Calculated properties

Calculations on VGe2 (vanadium germanide) (space group I4/mmm, No. 139) with r2SCAN yield a formation energy per atom of -0.08 eV atom⁻¹.
Calculations on Ba2CdO3 (barium cadmium oxide) (space group Immm, No. 71) with MACE-MPA-0 (machine-learned potential) yield a formation energy per atom of -2.06 eV atom⁻¹.
With MS-B86bl, we obtain for TiRhCuAl intermetallic (space group F-43m, No. 216) a formation energy per atom of -0.68 eV atom⁻¹.
Experimentally, GeO2 (phase not stated) has a formation enthalpy of -538 kJ/mol, or -1.86 eV/atom (298 K). With PBEsol, we obtain for fluorite-type GeO2 a formation energy per atom of -1.13 eV atom⁻¹.
Calculations on In4PSb3 (space group R3m, No. 160) with LDA yield a formation energy per atom of -0.10 eV atom⁻¹.
With PBEsol, we obtain for NbIrAl2 intermetallic (space group P4/mmm, No. 123) a formation energy per atom of -0.63 eV atom⁻¹.
With HSE06, we obtain for Mg2Cd5Se7 (magnesium cadmium selenide) (space group R3m, No. 160) a formation energy per atom of -0.95 eV atom⁻¹.
With PET-OMat-S (machine-learned potential), we obtain for YScZn2 (space group Fm-3m) a formation energy per atom of -0.36 eV atom⁻¹.
With r2SCAN+SOC, we obtain for L21 TiCu2Al a formation energy per atom of -0.34 eV atom⁻¹.
Calculations on CsCu2VS4 (space group Ama2) with PBEsol yield a formation energy per atom of -0.89 eV atom⁻¹.
With LDA, we obtain for Ti2V3S4Se6 (space group P3m1, No. 156) (remark: doubtful: it includes the strain energy of another functional's geometry) a formation energy per atom of -0.95 eV atom⁻¹.
With BEEF-vdW, we obtain for Ti2SeO (space group P-62m, No. 189) a formation energy per atom of -1.34 eV atom⁻¹.
With LDA, we obtain for CsAuMnTe2 (cesium gold manganese telluride) (space group Cmme, No. 67) (remark: not the ground state; doubtful: it includes the strain energy of another functional's geometry) a formation energy per atom of -0.19 eV atom⁻¹.
Calculations on La2PtGe (lanthanum platinum germanide) (space group Amm2, No. 38) with HSE06 yield a formation energy per atom of -1.12 eV atom⁻¹.
With vdW-DF-cx, we obtain for K2YInO4 (space group P2/m) a formation energy per atom of -2.32 eV atom⁻¹.
Calculations on ScAgSi (scandium silver silicide) (space group P-6m2, No. 187) with AM05 yield a formation energy per atom of -0.52 eV atom⁻¹.
With PBEsol+SOC, we obtain for Ge7Si9 (space group P3m1) (remark: doubtful: it includes the strain energy of another functional's geometry) a formation energy per atom of 0.03 eV atom⁻¹.
Calculations on TaVNbRu intermetallic (space group P4mm, No. 99) with MACE-MPA-0 (machine-learned potential) yield a formation energy per atom of -0.22 eV atom⁻¹.
With WC, we obtain for K2TeSOF4 (space group Cm, No. 8) (remark: doubtful: it includes the strain energy of another functional's geometry) a formation energy per atom of -1.87 eV atom⁻¹.
With PET-OMAD-S (machine-learned potential), we obtain for GeSc2Se4 (space group R3m, No. 160) (remark: doubtful: it includes the strain energy of another functional's geometry) a formation energy per atom of -1.24 eV atom⁻¹.
With LAK, we obtain for MgZrRu4 (space group F-43m) (remark: doubtful: it includes the strain energy of another functional's geometry) a formation energy per atom of -0.16 eV atom⁻¹.
With r2SCAN, we obtain for Zn2SnSe2S2 (space group C2, No. 5) a formation energy per atom of -0.70 eV atom⁻¹.
With HSE06, we obtain for HfMoS2Te2 (space group P-3m1, No. 164) (remark: doubtful: it includes the strain energy of another functional's geometry) a formation energy per atom of -0.66 eV atom⁻¹.
With HSE06, we obtain for TlAsS2 (space group R3m, No. 160) a formation energy per atom of -0.15 eV atom⁻¹.